Q: What does r2SCAN give for tetragonal BaPd₂GeSb (P4/nmm, No. 129)?
A: The barium 5p occupation number per atom is 6.0, the occupied Ba 5p band center relative to the Fermi level is -13.21 eV, the palladium 4d occupation number per atom is 9.3, the occupied Pd 4d band center relative to the Fermi level is -3.17 eV, the germanium 4s occupation number per atom is 1.6 and the occupied Ge 4s band center relative to the Fermi level is -8.26 eV.

Q: What does HSE06 give for monoclinic Ca₂BiPtO₆ (P2₁/c, No. 14)?
A: The calculated direct band gap is 1.04 eV.

Task: estimate the r²SCAN+rVV10 shifted to the HSE06 gap result for orthorhombic BaSbO₂At (Cmcm, No. 63).
Answer: n(0) 2.16, ε∞ 4.68, index of refraction at 589 nm 2.25, birefringence in the long-wavelength limit 0.083, birefringence (λ = 589 nm) 0.088 and νd 19

Task: estimate the r²SCAN+rVV10 result for Ba5P2O2 (Fmmm).
Answer: energy above the convex hull 30 meV per atom, cohesive energy (E_coh) 4.60 eV per atom and ρ 4.65 g cm⁻³

Task: estimate the r2SCAN result for monoclinic La₄RuPt (C2/c, No. 15).
Answer: average Bader volume of La 30.8 Å³, average Bader volume of Ru 33.2 Å³ and average Bader volume of Pt 36.1 Å³

Q: What does HSE06 give for Cs4SrSn3Se9 (R3)?
A: The calculated band-gap energy is 2.6 eV.

Q: What does r²SCAN+rVV10 give for CsNaPuBr6 (P-31c)?
A: The effective mass of electrons is 36.00 mₑ.

Q: What does r²SCAN+U give for orthorhombic PmMnO₃ (Pnma, No. 62) (remark: 4f levels left out)?
A: The calculated direct band gap is 0.31 eV.

Q: What does r²SCAN+U give for orthorhombic CaAc₃Mn₄O₁₂ (Amm2, No. 38)?
A: The saturation magnetisation μ_0M_s is 0.72 T and the spin polarization ratio at the Fermi level is 100 %.

Q: What does r2SCAN give for tetragonal Ba₂Pd₄SbAs₃ (P4̄m2, No. 115)?
A: The DOS(EF) is 0.54 per eV per atom.

Task: estimate the r²SCAN+rVV10 result for tetragonal Fr₄OsO₄ (I4/m, No. 87).
Answer: francium electric field gradient (Vzz) 24.0 ×10²¹ V/m², EFG asymmetry parameter η at the Fr site 0.27, oxygen electric field gradient (Vzz) 1.94 ×10²¹ V/m², EFG asymmetry parameter η at the O site 0.93, O quadrupolar coupling constant CQ (absolute value) 1.20 MHz and maximum oxygen nuclear quadrupole resonance (NQR) frequency 0.321 MHz

Task: estimate the r2SCAN result for monoclinic Lu₂Co₃Si₅ (C2/c, No. 15).
Answer: silicon 3p occupation number per atom 2.8 and occupied Si 3p band center relative to the Fermi level -4.28 eV